Computed values

crystal; symmetry; system; theory; remark; result
rutile TiO₂ with 1 Ti replaced by Bi and 1 interstitial hydrogen in a supercell of 8 formula units; -; lowest arrangement found, stress-free, space group P1, the ideal rutile cell's axes a ≤ b, single domain at 0 K and fixed strain; r2SCAN+rVV10 with PBEsol's Born charges and ε∞; "this method missed its lab check; the cell is polar, so this may be a frozen ferroelectric's response; undoped rutile TiO2 comes out much too soft"; "mean static permittivity 59.5; static permittivity along a 50.7; static permittivity along b 56.0; static permittivity along c 71.6"
isolated Ge⁰–Tl⁰ atom pair; -; lowest electronic state found, classical scattering by the repulsive part of the potential, by centre-of-mass energy; scalar-relativistic PBE0; not checked against measurements; "momentum-transfer cross section (at 100 eV) 4.87 Å²; momentum-transfer cross section (at 300 eV) 3.19 Å²; momentum-transfer cross section (at 1000 eV) 1.81 Å²; momentum-transfer cross section (at 3000 eV) 0.998 Å²"
hexagonal NbSi₂; P6₂22; freestanding nanowire (growth direction [21̄1̄0], diameter 0.48 nm), 6 atoms per repeat, as Nb2Si4; PBEsol on rescaled r2SCAN geometries; "not checked against measurements; partly reconstructed from the ideal cut"; "excess energy over the bulk crystal (0 K) 1.585 eV/atom; excess energy per nominal surface area (0 K) 2.11 J/m²"
amorphous SiO₂ surface bearing 4.1 OH groups per nm²; -; "reaction O-H* + MoO2Br2 → O-MoO2Br* + HBr at a full inhibitor layer of (dimethylamino)trimethylsilane (bound by SiMe3(NMe2) + H* → SiC3H9* + C2H7N; 2.8 per nm²), 1.45 nm² cell, gas at 10 Pa"; transition-state theory on HSE06-D3(BJ)//r2SCAN+rVV10; "not checked against measurements; one patch of a glass that a learned potential made; the slab has a lower form; with estimated vibrations"; "Arrhenius activation energy of the reaction from the adsorbed state (400 °C) 1.27 eV; log10 of the rate constant of the reaction from the adsorbed state in s⁻¹ (400 °C) 2.4; log10 of the reverse rate constant in s⁻¹ (400 °C) 5.9; log10 of the reaction probability per collision (400 °C) -10.8"